* cadmium selenide (P63mc), WZ, [0001] tension, other σ_ij = 0: DFT-r2SCAN min. Cd-Se distance at max. stress (neighbors defined at zero strain) 2.68 angstrom, largest separation of initially neighbouring cadmium and selenium atoms at the highest stress reached 2.98 angstrom